Task: estimate the HSE06@PBE result for HfZrGe$_{2}$O$_{8}$ in I-4, no. 82 (+3% biaxial strain in the (100) plane).
Answer: calculated direct gap E$_{g}$,dir 5.604 eV

Task: estimate the LDA+U result for ordered Hf$_{0.75}$Zr$_{0.25}$O$_{2}$ in Amm2, no. 38.
Answer: calculated E$_{gap}$ 4.28 eV

Task: estimate the HSE06@PBE result for Hf$_{4}$ZrS$_{2}$Se$_{8}$ in P-3m1, no. 164 (at 1.5 GPa).
Answer: calculated E$_{gap}$ 0.90 eV

Q: What does HSEsol give for BaCaTi$_{2}$O$_{6}$ in P4mm, no. 99 (+3% biaxial strain in the (001) plane, other dimensions held)?
A: The calculated E$_{gap}$ is 3.07 eV.